Calculated properties

Calculations on an O atom (bonded to 1 In and 2 Zn; to 2 In and 2 Zn without the defect; 2.84 Å from the defect) at an O vacancy with one H 2.2 Å away (charge -1; as H on metal; the missing O was bonded to 1 In and 2 Ga; the metals nearest to the vacant site are Ga at 1.0 Å, Ga at 1.8 Å, In at 2.7 Å, In at 3.0 Å and Zn at 3.4 Å) in amorphous InGaZnO_x (In/Ga/Zn molar ratio 2/1/1) with r²SCAN (remark: not checked against measurements; a learned potential made the glass; metals trap two of the electrons, and in HSE06 such forms are almost never as stable as charge +1; without the cell's charged background, about 0.2 eV higher per unit of positive charge; with the core hole its sign may differ) yield an O 1s binding energy shift without final-state effects, relative to the O average in the defect-free film of -0.22 eV and an initial-state chemical shift of the O 1s XPS binding energy from the same atom's defect-free value of -0.15 eV.
Calculations on an O atom (bonded to 3 Ga at 1.83 to 1.88 Å) in a-GaZnO (Ga:Zn = 5:1) (no defects, quench #7) with r²SCAN (remark: such values missed their lab check; a learned potential made the glass) yield a ¹⁷O C_Q of 5.80 MHz and an EFG tensor asymmetry of 0.18.
Calculations on Ru on Ti's site in tetragonal SrTiO3 in I4/mcm (charge +2, spin 1, about C1 symmetry, nucleus: Ru with 6 O at 1.86 to 1.97 Å, part of the defect and with the most spin) with HSE (remark: some of the distortion may be the host's own) yield a Voronoi spin population of the atom of 1.301 electrons, a s-projected spin magnetization within the atom's PAW sphere of 0.005 electrons, an integrated p spin density inside the atomic PAW sphere of 0.003 electrons and an integrated d spin density inside the atomic PAW sphere of 1.299 electrons.
With a collision-limit estimate on ωB97M-V//PBE0-D3(BJ), we obtain for the gas-phase reaction ZnCpMe → ZnMe + Cp (remark: not checked against measurements; unsure, as CCSD(T) disagrees) an upper-limit estimate of log10(k∞ / s⁻¹) at T = 200 °C of -14.3, an upper-limit estimate of log10(k∞ / s⁻¹) at T = 300 °C of -8.5 and an upper-limit estimate of log10(k∞ / s⁻¹) at T = 400 °C of -4.3.
Calculations on a Si-centred dangling bond with mixed Si₂Ge back-bonding near SiO2 on Si-strained Si0.75Ge0.25(110) (0.8 Å into the Si0.75Ge0.25 from interface 2, total charge +1, reaction: Si-H → bare Si + H in a nearby bond) with r²SCAN (remark: one path at one site in one model; the products have a lower arrangement; the same calculation in HSE06 missed its lab check) yield a reverse barrier of 0.58 eV.
With r²SCAN with half a core hole, we obtain for an O atom (neighbours Ga at 1.85 Å (which has 4 O), Zn at 1.99 Å (4 O), In at 2.10 Å (5 O); 2.66 Å from the defect) at an O vacancy (charge 0; the missing O was bonded to 1 In, 1 Ga and 2 Zn; nearest metals Ga at 1.5 Å, Zn at 1.5 Å, Zn at 2.3 Å, In at 2.7 Å and Ga at 3.4 Å) in amorphous InGaZnO_x (In/Ga/Zn molar ratio 1/3/2) (remark: such values missed their lab check; a learned potential made the glass) a defect-induced shift of the same atom's O K-edge onset of 0.11 eV and a centre-of-gravity shift of the O K-edge absorption spectrum with respect to the same atom in the defect-free cell of -0.10 eV.
With HISS + one-dimensional multiphonon theory with HSE06 coupling, we obtain for substitutional bismuth on the yttrium site in cubic Y2O3 in Ia-3 (Y site with 6 O ligands, mean bond length 2.28 Å, net spin moment 0 μB when the charge is +2 and 1 μB when it is +1) (remark: one charge is never the lowest (negative U); from an extrapolated curve; other routes probably dominate; such values missed their lab check badly, and real capture can be far faster) an electron capture cross section by direct multiphonon emission at 300 K for the defect in charge state +2 of 1.6e-20 cm².
With r²SCAN+rVV10, we obtain for (001)-oriented polar orthorhombic HfO2 (space group Pca2_1) between short-circuited (110)-oriented molybdenum electrodes (8 cation planes thick, bcc Mo strained to fit the film, abrupt single-domain model, polarization counted from cubic fluorite, with 1/2 O removed and 1/2 N added for each outermost cation at its top interface, polarized away from the top interface) (remark: not checked against measurements) a polarization along the film normal for the mid-film structure at zero electric field, with respect to cubic fluorite of 56.6 μC/cm2, an electric displacement D at the film center of 57.3 μC/cm2, a perpendicular strain ε⊥ at the centre of the film, measured from bulk with the same in-plane lattice of -0.2 % and a mean out-of-plane polar shift between the cation and anion sublattices in the bulk of 0.29 Å.
With r²SCAN-D4/SMD//B3LYP-D4, we obtain for aqueous acid attack by H3O⁺ on cluster-modeled ZrO2 (Zr(OH)3-OZr(OH)3) with hydrolytic Zr-O bond rupture (etchant at 1 mol/L, no additional explicit waters, hydrolysis path) (remark: this method missed its lab check; includes the metal's uptake of water; the metal may hold too few waters; with so few waters the separated reactants lie too high, so the etchant seems too reactive; forms with a further bridge, which can be much lower, were left out) a G_rel of the reactant complex (RC) at 25 °C, with the infinitely separated reactants set to zero of -89.0 kJ mol⁻¹, a Gibbs energy of activation Δ‡G from separated reactants (zirconium–oxygen bond cleavage, T = 25 °C) of -30.6 kJ mol⁻¹ and a relative Gibbs energy of the post-reaction complex (25 °C, separated reactants as zero) of -33.8 kJ mol⁻¹.
Calculations on the gas-phase reaction O3 → O2 + O with a collision-limit estimate on CCSD(T)//PBE0-D3(BJ) with Lindemann falloff (remark: not checked against measurements; the program warned about an electronic state) yield a log10 of the upper-bound first-order rate constant (s⁻¹) at 300 °C under 100 Pa of N2 of 0.1.
With r²SCAN, we obtain for a complex of substitutional hafnium on the aluminum site and substitutional gallium on the aluminum site in w-AlN (most favourable atomic arrangement for each defect charge) (remark: not checked against measurements) a P_min (q = 0), lowest principal value of the elastic dipole tensor Pij (P > 0 for expansion) of 14.1 eV, a second-largest principal component of the elastic dipole tensor for charge state 0 (positive if the defect expands the lattice) of 15.0 eV and an elastic dipole tensor, max. principal value (q = 0, > 0 for expansion) of 16.3 eV.
With rev-vdW-DF2, we obtain for surface scission of the Al–N(CH3)3 bond, Al(N(CH3)3)* → Al* + N(CH3)3*, on RuAl(110) with mixed Al/Ru termination an aluminum-nitrogen distance in the activated complex (bond being broken) of 3.87 Å, a ν‡ (magnitude of the imaginary frequency, fixed slab) of 63 1/cm, a Bader charge on the adsorbate in the transition state (net) of 0.91 e and a ZPE difference between transition state and initial state of -0.09 eV.
Calculations on Si2H6* dissociation to 2 SiH3* on the Si termination of CoSi2(111), precovered with 9.9 Cl per nm² (in-plane cell area 1.12 nm²) with harmonic transition-state theory on RPBE//rev-vdW-DF2 (remark: the surface itself rearranges; the layer has a lower arrangement that the search missed; the layer rearranges into a higher form than its reference, and a lower one may exist; may include a further rebuilding of the surface; no saddle, and the path may rise further; the reactant is unbound in this method, so this means little) yield a log10 of the forward rate coefficient in s⁻¹ at 200 °C of -38.1, a log10 of the forward rate coefficient in s⁻¹ at 300 °C of -29.1 and a log10 of the forward rate coefficient in s⁻¹ at 400 °C of -22.8.
Calculations on an O atom (bonded to 2 In and 2 Zn; 1.84 Å from the defect) at interstitial H (charge +1; as a hydroxyl; nearest metals In at 2.4 Å, Zn at 2.4 Å, In at 2.7 Å, Zn at 2.7 Å and In at 2.7 Å) in a-InZnO (In:Zn = 1:1) with LAK on r²SCAN geometries (remark: such values missed their lab check; a learned potential made the glass) yield a ¹⁷O C_Q of -2.37 MHz.
With optB86b-vdW on r²SCAN geometries, we obtain for vacancy-assisted magnesium migration in trigonal Ta2N in P-31m (Ta-site substitutional–vacancy pair, vacancy also on the Ta site) (remark: not checked against measurements) a solute–vacancy binding enthalpy at 0 K (positive when the pair is bound) of 0.03 eV.
With HSE, we obtain for Si3N4/Si(111) interface with a nearby nitrogen vacancy (at a depth of 3.2 Å in amorphous Si3N4 from interface 1, 3-fold coordinated by Si) (remark: one site in one model) a net spin polarization N↑ − N↓ in charge state +1 of 0.00 Bohr magnetons and a nearest Si–Si spacing across the vacancy for q = +1 of 2.81 Å.